First-principles data

(1 0 1)-oriented NaSn3Se4 surface (I4/mmm, No. 139) by r2SCAN+rVV10 → work function Φ 4.33 eV
La2Rh3Sn5 (Ibam), (101) surface by r2SCAN+rVV10 → work function Φ 4.07 eV
(2 1 1)-oriented AuIn surface (Pnma, No. 62) by RPBE → work function Φ 4.15 eV
(3 1 1)-oriented Ru2VIn surface (Fm-3m, No. 225) by r2SCAN → work function Φ 4.16 eV
(3-1-21)-oriented Ta8Ru surface (R-3, No. 148) by r2SCAN+rVV10 → work function Φ 3.91 eV
Pd8Au3 (C2/m), (51-1) surface by r2SCAN → work function Φ 5.28 eV
(10-10)-oriented Hf5Ge3 surface (P63/mcm, No. 193) by r2SCAN → work function Φ 4.39 eV
(3 2 1)-oriented Nb3Mo surface (Pm-3n, No. 223) by r2SCAN → work function Φ 3.76 eV
(0 0 1)-oriented YbAu3 surface (Pmmn, No. 59) by PBEsol → work function Φ 4.59 eV
(1 1 1)-oriented CoPd3Si8 surface (Pm-3m, No. 221), spin-restricted by PBEsol → work function Φ 4.83 eV
(1 0 -3)-oriented Zr9C4O2 surface (C2/m, No. 12) by r2SCAN → work function Φ 3.20 eV
TiTaRe2 (Fm-3m), (331) surface by r2SCAN → work function Φ 4.38 eV
(3 1 1)-oriented Ta2NbRu3 surface (Pmma, No. 51) by r2SCAN → work function Φ 4.49 eV
(0 1 0)-oriented TmAuAl2 surface (Cmcm, No. 63) by r2SCAN → work function Φ 4.43 eV
(1 3 1)-oriented Sc3SiTe2 surface (C2/m, No. 12) by r2SCAN+rVV10 → work function Φ 3.70 eV
(0 2 1)-oriented TaMoB surface (Cmcm, No. 63) by r2SCAN → work function Φ 4.11 eV
(0 0 1)-oriented CsRu2As2 surface (I4/mmm, No. 139) by r2SCAN → work function Φ 1.00 eV
(10-16)-oriented HgMoN2 surface (P63/mmc, No. 194) by r2SCAN+rVV10 → work function Φ 5.35 eV
(1 1 1)-oriented ReSi surface (P4/nmm, No. 129) by r2SCAN → work function Φ 4.94 eV
(1 1 2)-oriented Zr5Al3 surface (I4/mcm, No. 140) by r2SCAN → work function Φ 3.85 eV; vs experimental value: Zr5Al3 (phase not stated): work function = 3 eV (1550 K, approximate)
(3 2 1)-oriented A15 Nb3Al surface (Pm-3n, No. 223) by r2SCAN+rVV10 → work function Φ 3.86 eV
(1 5 0)-oriented Y2Pd4Zn3 surface (Cmce, No. 64) by r2SCAN → work function Φ 3.74 eV
(10-16)-oriented YPt2Sn surface (P63/mmc, No. 194) by r2SCAN+rVV10 → work function Φ 3.63 eV
(2 1 0)-oriented SrAuIn surface (Pnma, No. 62) by r2SCAN → work function Φ 3.11 eV
(0001)-oriented CaZr4S8 surface (R-3m, No. 166) by r2SCAN+rVV10 → work function Φ 2.95 eV
(3 0 -1)-oriented Cu3AsSe2S2 surface (C2, No. 5) by r2SCAN → work function Φ 5.45 eV
(11-21)-oriented Pd2HfGa surface (P63/mmc, No. 194) by r2SCAN → work function Φ 4.36 eV
Zr5MoN6 (C2/m), (10-1) surface by r2SCAN → work function Φ 2.22 eV
Hf3Pd3Al2 (Cmcm), (001) surface by r2SCAN → work function Φ 4.19 eV
(2 1 0)-oriented La2Pd3Cd surface (Pnma, No. 62) by r2SCAN → work function Φ 3.22 eV
(0001)-oriented hcp Cu surface by r2SCAN+rVV10 → work function Φ 4.95 eV; vs experimental value: Cu (Fm-3m): work function = 4.8 eV (photoelectric)
(1 0 3)-oriented La3SbSe2 surface (Immm, No. 71) by r2SCAN → work function Φ 2.76 eV